Computed values

[r²SCAN+rVV10] clean W(110) surface, surface W atom (bonded to 10 W, and to 2 C and Mo of the adsorbate; 0.1 Å above the adsorbate-free surface's top heavy atom) beside reacted Mo(CO)6 (split into C5MoO5 (on W) and CO (on W)), adsorbed at an areal density of 0.88/nm² (remark: other products may be lower): minimum bond distance r_min(W–W) = 2.74 Å, upper end of the W–W bond-length range = 3.21 Å, W–C(ads) bond length = 2.22 Å, W–Mo(ads) bond length = 2.89 Å
[r²SCAN+rVV10] Mo monomer on Cu(100) with a quarter of the first-layer atoms replaced by Ge (remark: this method missed its lab check on metal adatoms; the added element's arrangement is assumed; one such structure, met by chance): adsorption energy relative to the gas-phase atom after incorporation into or restructuring of the surface = -4.064 eV
[RPBE//rev-vdW-DF2] CH2CHCCH/RhAl(110) with mixed Al/Rh termination (remark: the same calculation in rev-vdW-DF2 missed its lab check on binding energies): harmonic-oscillator adsorption free energy at 10 Pa, 200 °C = 0.25 eV, harmonic-oscillator adsorption free energy at 10 Pa, 300 °C = 0.55 eV, harmonic-oscillator adsorption free energy at 10 Pa, 400 °C = 0.85 eV
[r²SCAN] low-density amorphous structure of InGaZnO4 at 5.53 grams per cubic centimetre, O atom (bonded to 1 In and 3 Zn; 3.96 Å from the defect) at an O vacancy holding two H (charge 0; as two H on metals; the missing O was bonded to 1 Ga and 2 Zn; nearest metals Zn at 1.7 Å, Ga at 2.2 Å, Zn at 2.6 Å, Zn at 3.3 Å and Ga at 3.7 Å) (remark: such values missed their lab check; a learned potential made the glass; includes a lasting rearrangement of the glass): NQCC C_Q for ¹⁷O = 1.89 MHz, η (EFG) = 0.58
[r²SCAN+rVV10] SiO2 in non-crystalline form, one triplet O2 molecule, solute at rest in its lowest-energy site in one amorphous cell, centred 2.94 Å from the nearest atom of the solute-free host, minimum solute–host separation r(O–O) = 2.97 Å (remark: a learned potential made the glass; the search can miss sites where the gas takes an electron or reacts): highest harmonic frequency from the guest-only partial Hessian = 1640 cm⁻¹, harmonic vibrational frequency of the guest's 2nd highest mode with the glass atoms frozen = 100 cm⁻¹, harmonic wavenumber ν̃ of the 3rd highest guest mode in a rigid glass matrix = 100 cm⁻¹, harmonic vibrational frequency of the guest's 4th highest mode with the glass atoms frozen = 70 cm⁻¹, harmonic vibrational frequency of the guest's 5th highest mode with the glass atoms frozen = 50 cm⁻¹, harmonic vibrational frequency of the guest's 6th highest mode with the glass atoms frozen = 40 cm⁻¹
[r²SCAN-D4//PBE0-D3(BJ)] gas-phase reaction Al(C2H5)2(acac) → Al(CH3C(O)CHC(CH2)O)(C2H5) + C2H6, acac: acetylacetonate (remark: the same calculation in ωB97M-V missed its lab check on main-group barriers): activation enthalpy of an individual reaction step at 298 K = 206.0 kJ/mol
[r²SCAN on r²SCAN+rVV10 geometries] hydroxylated m-HfO2(-111) slab with 2.3 singly coordinated and 2.3 bridge-bonded OH groups per nm² of surface, C atom (bonded to H and 2 C; one of 3 alike) of intact adsorbed MgCp2, adsorbed at an areal density of 0.76/nm² (remark: partly dissociated, with a bond stretched by over 18%): Bader atomic charge q(C) in the electronic ground state = -0.04 e, Bader charge on C in the core-hole state, including the charge of the hole = -1.24 e, core-hole-induced increase in the adsorbate's Bader electron count (overestimates CT) = 0.16, range of initial-state C 1s core-level shifts among like atoms (max − min) = 0.13 eV
[r²SCAN+rVV10] Si(100)-(2×1), with one Cl on each dimer atom, etch step (*Ge)2SiCl2 → the surface without it + SiCl2(g) (SiCl2 leaving; once the site has reacted with 1 Cl2; Ge in place of three of the site's Si neighbours), 1.18 nm² cell (remark: this method missed its lab check on barriers; includes the strain of a crowded layer; the saddle may be that of another motion): energy barrier = 1.11 eV, reverse barrier from the adsorbed products = 0.04 eV, overall energy barrier, desorption included (largest energy rise from any state to any later state) = 1.33 eV